DFT results

Sr4Co3O10 (P21/c), face: (0 1 0)
functional: DFT-r2SCAN
surface energy of the lowest termination of (010): 0.71 J/m²